With r2SCAN meta-GGA, we obtain for LaCu2Al (R-3m, #166) an enthalpy of formation of -0.3 eV atom⁻¹.
With optB88-vdW, we obtain for vulcanite CuTe (Pmmn) (remark: without LO-TO splitting) a highest Γ-point phonon frequency of 207 1/cm.